Simulation summary

compound; symmetry; case; functional; net spin moment [μB per atom]; expt.
trigonal VMo3S7Se; P3m1, #156; -; rVV10; 0.07; -
monoclinic TiV2SnS8; P2/m, #10; -; HISS; 0.17; -
tetragonal SRO; I4/mcm, #140; -; r2SCAN-L; 0.40; SrRuO3 (perovskite): saturation moment per atom = 0.32 μB (approximate, ground state)
rhombohedral Mg5Ni3O8; R-3m, #166; spins parallel; HLE16; 0.38; -